Calculated properties

PBE0 gives B-type Y2O3 a calculated band gap of 6.4 eV. Experiment gives Y2O3 (cubic, Ia-3) a band gap of 5.6 eV.

PBEsol gives tetragonal La4Zn2O (space group I4/mmm) a calculated band gap of 0.0 eV.

HSE06 predicts that monoclinic BaSr3Mg2As4 (space group Cm) has a calculated band gap of 1.7 eV.

HSE06+D3(BJ) predicts that trigonal W2Re2S7Se (space group P3m1) has a calculated band gap of 0.0 eV.

HSE06 predicts that tetragonal Mg5ZnO6 (space group P4/mmm) (1.5 GPa) has a calculated band gap of 4.8 eV.

r2SCAN+D3(BJ) predicts that Ac2SeSBr2 (space group P-4m2) has a calculated band gap of 3.3 eV.

r2SCAN predicts that orthorhombic Be2CdSSe2 (space group Cmc21) (in the Be2ZnSSe2 lattice) has a calculated band gap of 3.4 eV.

HSE06 gives hexagonal LuTaP2 (space group P63/mmc) a calculated band gap of 0.0 eV.

HSE06 predicts that rhombohedral Mg2CdZn2O5 (space group R-3m) has a calculated band gap of 3.2 eV.

TASK gives tetragonal SrRuO3 (space group I4/mcm) (under biaxial strain of +0.5% in the (110) plane) a calculated band gap of 0.0 eV. In the lab, unstrained SrRuO3 (phase not stated) shows a band gap of 0 eV (metallic, no gap).

r2SCAN gives InAlPAs (space group Pmm2) (+3% biaxial strain in the (001) plane) a calculated band gap of 1.5 eV.

r2SCAN predicts that monoclinic CaAl2O4 (space group P21/m) (uniaxially strained by +2.4% along [100], zero transverse strain) has a calculated band gap of 5.8 eV.

PBEsol predicts that tetragonal GdPt5Al2 (space group I4/mmm) has a calculated band gap of 0.0 eV.

TPSS gives tetragonal ZnCuSnSiAs4 (space group I-4) a calculated band gap of 0.0 eV.

DD-PBE0 gives SrZnBiH (space group P3m1) a calculated band gap of 0.8 eV.

TPSS predicts that rhombohedral SnGe5C2 (space group R3m) (under biaxial strain of -0.75% in the (0001) plane) has a calculated band gap of 0.0 eV.